Calculated properties

HSE06 hybrid DFT run on ordered Hf0.5Zr0.5O2 [Pc], H-W pair (H_i–W_Hf), polar orthorhombic phase, Hf and Zr in alternate (001) planes, charge -1, spin 1, about C1 symmetry, nucleus: O with 1 Hf at 2.03 Å and 2 Zr at 2.03 to 2.13 Å, 2.93 Å from the atom with the most spin finished: isotropic ¹⁷O hyperfine coupling a = -5.98 MHz, axial ¹⁷O hyperfine coupling b (A∥ = a + 2b) = -0.77 MHz, quadrupole coupling eQVzz/h of ¹⁷O = 0.84 MHz, field-gradient asymmetry η = 0.89, net spin on the atom (in its Voronoi cell) = 0.016 electrons, net s spin on the atom (in its PAW sphere) = 0.001 electrons
HSE06 ΔSCF on r2SCAN geometries run on indium gallium oxide (amorphous, 2 In per 1 Ga), In atom (with a share of the trapped electrons; neighbours O at 2.09, 2.15, 2.21 and 2.22 Å; nearest metal Ga at 2.62 Å; 3.38 Å from the defect) at an O vacancy holding one H (charge -1; as H on metal; the missing O was bonded to 2 In and 1 Ga; nearest metals In at 1.9 Å, In at 2.0 Å, Ga at 2.8 Å, In at 3.4 Å and In at 3.4 Å) (remark: not checked against measurements; a learned potential made the glass; it may ionize in a larger cell; metals trap two of the electrons, and in HSE06 such forms are almost never as stable as charge +1; includes a lasting rearrangement of the glass; without the cell's charged background, about 0.2 eV higher per unit of positive charge) finished: core-level In 3d binding-energy shift (relative to its element's mean in the defect-free film) = -0.75 eV
RPBE run on rock-salt TaC [Fm-3m], Ru on Ta's site (remark: not checked against measurements) finished: relaxation volume = -1.6 Å³, slope of the formation energy with tensile biaxial strain in the (001) plane = 50 meV/%, slope of the formation energy with tensile strain under uniaxial stress along [100] = 21 meV/%
r2SCAN meta-GGA run on hexagonal TaN [P-6m2], brittle cleavage along a (10-10) sheet of Pt solutes occupying Ta lattice sites, WC-type, 1/4 Pt per primitive surface cell (2.95 per nm²), neutral, cleavage plane between layers spaced 1.70 Å, one side N-terminated, the other Ta-terminated (remark: r2SCAN probably overstates the clean faces' magnetism) finished: traction (at a rigid opening of 0.25 Å) = 34.7 GPa, traction (at a rigid opening of 0.45 Å) = 42.0 GPa, traction (at a rigid opening of 0.65 Å) = 39.8 GPa, traction (at a rigid opening of 0.9 Å) = 31.7 GPa, traction (at a rigid opening of 1.4 Å) = 9.36 GPa, traction (at a rigid opening of 2.2 Å) = 2.45 GPa
ωB97M-V/SMD//B3LYP-D4 run on HF-induced splitting of Ge(OH)3-OGe(OH)3 (GeO2 model cluster) at its Ge–O bond under aqueous conditions, 6 additional explicit water molecules, 1 M etchant, associative mechanism (remark: this method missed its lab check; the change with temperature is unreliable) finished: Gibbs energy barrier at 80 °C (largest rise from the reactants or any minimum reached first) = 33.3 kJ/mol, log10 of the Eyring rate per bond in s⁻¹ (80 °C, 1 mol/L of etchant) = 7.9
ωB97X-D3(BJ) run on gaseous Mo(vtms)(CO)4⁻, doublet, anion of: tetracarbonyl(vinyltrimethylsilane)molybdenum finished: Hirshfeld charge on the Mo atom = 0.23 e, Hirshfeld charge on the vinyltrimethylsilane ligand = -0.38 e, least positive Hirshfeld charge on one carbonyl ligand = -0.25 e, most positive Hirshfeld charge on one carbonyl ligand = -0.18 e, Hirshfeld spin population on the Mo atom = 0.28, Hirshfeld spin population on the vinyltrimethylsilane ligand = 0.30
r2SCAN+rVV10 run on otherwise clean GaN(11-20) surface, reaction Cl* + H* → HCl(g) (recombinative desorption) at two bonded surface atoms (Ga-Cl and N-H), lateral cell area of 1.14 nm² (remark: not checked against measurements; other bonds change too) finished: reaction energy (to the separated products) = 2.43 eV, reaction energy (to the adsorbed products, before desorption) = 1.96 eV, desorption energy of the gaseous product = 0.46 eV
optB88-vdW//rev-vdW-DF2 run on AlH(CH3)2 adsorbed on Al/Ir-terminated IrAl(110) precovered with 15.6 Ir per nm², 1.02 nm² cell (remark: the same calculation in rev-vdW-DF2 missed its lab check on clean surfaces; a bond is so stretched that an adsorbate may be little more than its pieces; a pose with a barely broken bond is lower; an adsorbed state may be short-lived; it may split as it lands) finished: adsorption energy (negative if bound) = -3.30 eV
r2SCAN+rVV10 run on AlN(10-10) with NH2 and H coadsorbed one per site on all first-layer Al and N atoms respectively, band of the rock of CH3 bonded to N (mixed with the rock of CH3 bonded to C; the lower in wavenumber of 2 such; 4 modes per cell) at the reacting site after the step N-H* + Hf(NEtMe)4 → N-Hf(NEtMe)3* + HNEtMe, A_cell = 0.9 nm² (remark: not checked against measurements; noisy force constants; the product may have lower forms) finished: infrared intensity (per cell, field normal to the surface) = 3.7 km/mol
rev-vdW-DF2 run on the reaction Mo(cyclo[C(CH2)CHCHCHCHCH])(PhMe)* → Mo(PhMe)* + cyclo[C(CH2)CHCHCHCHCH]* on Mo(110) precovered with 9.1 O per nm², 1.75 nm² cell (remark: this method puts whole depositions too far uphill) finished: reaction energy (each species adsorbed separately) = -0.86 eV
HSE06 ΔSCF on r2SCAN+rVV10 geometries run on hydroxylated (-111) face of monoclinic-phase HfO2 bearing 2.3 terminal and 2.3 bridging OH groups per square nanometer, Ga atom (bonded to 3 Cl, and to O of the surface) of intact adsorbed GaCl3, coverage = 0.76/nm2 (remark: its lab check passed, but had no case like this; its calibration, in a metal, may not carry over) finished: core-level Ga 2p3/2 binding energy (from the vacuum level of the adsorbate-free surface, calibrated to one measured line) = 1123.70 eV
r2SCAN on HSE06 geometries run on α-quartz SiO2, Na-Mg pair (Na_i–Mg_Si), charge 0, spin 1/2, about C1 symmetry, nucleus: Si with 4 O at 1.60 to 1.62 Å, 3.47 Å from the atom with the most spin finished: net spin on the atom (in its Voronoi cell) = 0.002 electrons
LDA on r2SCAN+rVV10 geometries run on unsupported 6-cation-layer (010) slab cleaved from ferroelectric o-ZrO2 (Pca21), c is the polar axis, 2×1 cell, bare, 1 Al substituting Zr plus 1 interstitial H atom(s) per 54 Å² cell, in the second cation layer (remark: not checked against measurements) finished: solution energy (taking up corundum and H2O and giving off monoclinic ZrO2) = -0.464 eV per Al, change on doping in the vacuum-level step (face near the dopants minus far face) = -0.15 eV
r2SCAN meta-GGA run on H_i defect in amorphous In-Hf oxide, cation ratio In:Hf = 5:1, total charge -1, r(In–H) = 1.81 Å, r(H···O) = 2.62 Å to the nearest O (remark: a learned potential made the glass; this method's wavenumbers just missed their lab check) finished: highest harmonic wavenumber of H = 1418 cm-1, Bader charge of H = -0.41 e
r2SCAN+rVV10 run on Al(111) (clean surface), C atom (in C6H14N; bonded to 3 H and C; one of 4 alike) of the adsorbed product of the step SiH3(NiPr2) → SiH3* + NiPr2*, coverage = 0.91/nm2 (remark: the product may have lower forms) finished: bond length C-H = 1.09 Å, bond length C-C = 1.53 Å, height above the adsorbate-free surface's top heavy atom = 3.9 Å
r2SCAN meta-GGA run on indium zinc oxide (amorphous, 1 In per 5 Zn), Zn atom (bonded to 3 O; to 4 O without the defect; 1.78 Å from the defect) at an O vacancy (charge 0; the missing O was bonded to 4 Zn; nearest metals Zn at 1.6 Å, Zn at 1.8 Å, Zn at 1.8 Å, Zn at 2.2 Å and Zn at 2.7 Å) (remark: not checked against measurements; a learned potential made the glass; it may ionize in a larger cell; with the core hole its sign may differ) finished: initial-state Zn 1s binding-energy shift (relative to its element's mean in the defect-free film) = 0.74 eV, initial-state Zn 1s binding-energy shift (relative to the same atom without the defect) = 0.73 eV
HSE06 hybrid DFT run on H_i near the SiO2/Al0.25Ga0.75N interface, both polar faces of Al0.25Ga0.75N, amorphous SiO2 on Al0.25Ga0.75N(0001) (metal polarity), interface 1, 1.0 Å into the SiO2, with 1 O bond(s) at charge +1 and 1 Ga bond(s) at charge -1 (remark: one site in one model; a metastable level; the H stays a proton, with its electrons on the stack's own atoms; this method missed its lab check) finished: transition level above valence band of Al0.25Ga0.75N (+1/0) = 3.57 eV, transition level below conduction band of Al0.25Ga0.75N (+1/0) = 0.15 eV, transition level above valence band of amorphous SiO2 (+1/0) = 4.56 eV, transition level below conduction band of amorphous SiO2 (+1/0) = 2.91 eV, transition level above valence band of Al0.25Ga0.75N (0/-1) = 2.10 eV, transition level below conduction band of Al0.25Ga0.75N (0/-1) = 1.62 eV
r2SCAN+rVV10 run on otherwise H-covered Ge(001)-2×1, reaction SiF4(g) → SiF3* + F* (dissociative adsorption) at the two atoms of one dimer (bare Ge and bare Ge), 2.56 nm² cell finished: Si-Ge distance at the transition state (a bond that the reaction forms) = 2.58 Å, F-Ge distance at the transition state (a bond that the reaction forms) = 2.12 Å, Si-F distance at the transition state (a bond that the reaction breaks) = 1.76 Å, lower bound on the transition state's imaginary frequency = 98 cm-1
RPBE//rev-vdW-DF2 run on RhF6* → RhF5* + F* on Rh(111) already carrying 9.9 × 10¹⁴ Si adatoms/cm², lateral cell area: 1.01 nm² (remark: an adsorbed state may be short-lived; it may split as it lands; further bonds break past the saddle) finished: activation barrier from the adsorbed reactant = 0.02 eV
PBEsol ΔSCF on r2SCAN+rVV10 geometries run on pristine (001) facet of C54-type TiSi2, surface Ti atom (bonded to H and 8 Si; level with the adsorbate-free surface's top heavy atom) beside intact adsorbed SiH(NMe2)3, coverage = 0.64/nm2 (remark: its lab check passed, but had no case like this; the thin slab distorts; the surface is metastable, as it has a lower form) finished: core-level Ti 2p3/2 binding-energy shift (relative to the substrate's own line) = 0.43 eV
DD-PBE0 on HSE06 geometries run on rutile GeO2, N-Al pair (NO–AlGe), charge state +1, total spin 1/2, approximate point group C1 (remark: this charge is never the stable one) finished: net spin on all the Al atoms = 0.00 electrons, net spin on all the Ge atoms = 0.01 electrons, net spin on all the N atoms = 0.79 electrons, net spin on all the O atoms = 0.20 electrons
CCSD(T)//ωB97X-D3(BJ) run on gas-phase formation of Si(CH3)3(NHNH2) and CH4 from Si(CH3)4 and N2H4 by protonolysis (remark: the same calculation in ωB97M-V missed its lab check on activation energies) finished: activation enthalpy at 298 K (from separated reactants, singlet path) = 210.5 kJ/mol
harmonic transition-state theory on optB88-vdW//rev-vdW-DF2 run on dissociation of adsorbed C2H2 into CHC* and H* on the Ru/Si-terminated (110) surface of CsCl-type RuSi at an extra Si precoverage of 14.4 nm⁻², lateral cell area: 0.97 nm² (remark: the same calculation in rev-vdW-DF2 missed its lab check on clean surfaces' barriers; an adsorbed state may be short-lived; the surface itself rearranges; the barrier may be too high, as the path starts above the reactants' lowest state; the barrier may be too low, as DFT didn't follow the whole path) finished: log10 of the backward rate constant in s⁻¹ (300 °C, per site at unit coverages) = 2.3
r2SCAN meta-GGA run on low-density a-InGaZnO4 model with ρ = 4.75 g·cm⁻³, Ga atom (bonded to 4 O; 3.03 Å from the defect) at an O vacancy holding two H (charge 0; as two H on metals; the missing O was bonded to 2 In, 1 Ga and 1 Zn; nearest metals In at 2.0 Å, Ga at 2.3 Å, Zn at 2.6 Å, In at 2.6 Å and Zn at 3.5 Å) (remark: not checked against measurements; a learned potential made the glass; includes a lasting rearrangement of the glass; with the core hole its sign may differ) finished: initial-state Ga 1s binding-energy shift (relative to its element's mean in the defect-free film) = 0.26 eV, initial-state Ga 1s binding-energy shift (relative to the same atom without the defect) = 0.01 eV